r2SCAN+rVV10 on rev-vdW-DF2 geometries predicts that an ordered monolayer of the thiol C12H23F3S (R-SH → RS* + ½ H2, R = 12,12,12-trifluorododecyl) on bare (100)-oriented copper surface (Γ = 3.16 molecules nm⁻², 1/cell) (remark: this kind of calculation missed its lab check; without the metal adatoms that real thiolates bind; such changes were mostly too negative) has a change in work function on coating of -0.76 eV.

optB88-vdW on rev-vdW-DF2 geometries predicts that an ordered monolayer of the alcohol C18H38O (R-OH → RO* + H*, R = octadecyl, H* on a surface anion) on bare monoclinic HfO2(-111) substrate (Γ = 2.29 molecules nm⁻², 1/cell) (remark: this kind of calculation missed its lab check; such changes were mostly too negative) has a change in work function on coating (the step in the vacuum level, with no band bending) of -0.62 eV.

optB88-vdW on rev-vdW-DF2 geometries predicts that an ordered monolayer of the alcohol C8H18O (R-OH → RO* + ½ H2, R = octyl) on bare (110)-oriented tungsten surface (Γ = 4.04 molecules nm⁻², 2/cell) (remark: this kind of calculation missed its lab check; such changes were mostly too negative; noisy by about 0.05 eV) has a change in work function on coating of -2.20 eV.

r2SCAN+rVV10 on rev-vdW-DF2 geometries gives an ordered monolayer of the phosphonic acid C11H26NO3P (R-PO(OH)2 → RPO3H* + ½ H2, R = 11-aminoundecyl) on bare (0001)-oriented ruthenium surface (Γ = 3.97 molecules nm⁻², 1/cell) (remark: this kind of calculation missed its lab check; such changes were mostly too negative) a change in work function on coating of -3.48 eV.

BEEF-vdW on rev-vdW-DF2 geometries predicts that an ordered monolayer of the silanetriol C12H12O3Si (O-H* + R-Si(OH)3 → O-Si(OH)2R* + H2O, R = biphenyl-4-yl) on hydroxylated α-Al2O3(0001) slab with 15.3 bridging OH per nm² of surface (Γ = 5.11 molecules nm⁻², 2/cell) (remark: this kind of calculation missed its lab check; such changes were mostly too negative; the silanes aren't cross-linked) has a change in work function on coating (the step in the vacuum level, with no band bending) of 1.04 eV.